crystal & space group & case & theory & remark & result \\
\hline
PtPd$_6$Au & P4/mmm & - & HISS & - & electronic DOS in a window of about ±0.4 eV centered on the Fermi energy 0.998 states/eV per atom \\
MgVO$_3$ & Cmcm & Ru replacing vanadium ($\mathrm{Ru_{V}}$), 1/6 substitution & r2SCAN meta-GGA & - & unit-cell parameter a 5.302 Å; b lattice parameter 10.04 Å; lattice parameter c 5.283 Å; average nearest-neighbor distance at the doped site 1.775 Å; change in average atomic volume 1.439 % \\
Rb$_2$LiFeF$_6$ & Fm$\bar{3}$m & Sn replacing Fe ($\mathrm{Sn_{Fe}}$), 1/4 substitution & WC & - & M$_{tot}$ per cell 14 μ_B; largest atomic spin magnetic moment 3.950 μ_B \\
V$_2$MoSi & P4$_2$/mmc & - & PBEsol+DMFT & - & maximum PM-phase persistent d-shell moment 0.144 μ_B; maximum equal-time d-shell moment 1.857 μ_B; quasiparticle mass enhancement 1.215 \\
TiTaNb$_2$Co$_8$ & P$\bar{4}$m2 & - & DFT (PBEsol) & doubtful & largest atomic spin magnetic moment 0.285 μ_B \\
ScHfN2 & P4/mmm & (110) surface, 11.2 Å film & DFT (PBEsol) & - & electronic DOS in a window of about ±0.2 eV centered on the Fermi energy 0.271 states/eV per atom \\
Zr$_3$Se$_2$ & Fmmm & - & OFR2 & - & electronic DOS in a window of about ±0.4 eV centered on the Fermi energy 0.488 states/eV per atom \\
Ag$_4$CuIn$_3$ & P3m1 & - & r2SCAN meta-GGA & - & unit-cell parameter a 3.097 Å; lattice parameter c 18.25 Å \\
Rb$_2$YScS$_4$(11$\bar{2}$0) slab & P$\bar{3}$m1 & slab thickness = 5.9 Å & DFT-LDA & doubtful: it includes the strain energy of another functional's geometry & specific surface energy 0.79 J/m^2 \\
ScIrCoGa & F-43m & Zr substituting for Sc, 1 in 8 & r²SCAN+rVV10 & - & electronic DOS in a window of about ±0.4 eV centered on the Fermi energy 0.373 states/eV per atom; largest atomic spin magnetic moment 0.906 μ_B \\
ScZnSn & Pnma & neutral Zn vacancy, 24-atom cell & r²SCAN+SOC & - & electronic DOS in a window of about ±0.4 eV centered on the Fermi energy 0.495 states/eV per atom \\
Cd$_2$HgTe$_3$(010) slab & Imm2 & slab thickness = 6.9 Å & Stillinger-Weber (force field) & - & specific surface energy 0.59 J/m^2 \\